Simulation summary

Within r2SCAN meta-GGA, W at the Σ9 (221)[1-10] symmetric tilt grain boundary in fcc Rh (substitutional (Rh replaced), solute loading 1.15 atoms per nm²) is found to have a shortest W-Rh distance of 2.62 Å, a Bader charge of the W solute of 1.21 e and an expansion normal to the boundary, relative to the clean one of 0.01 Å.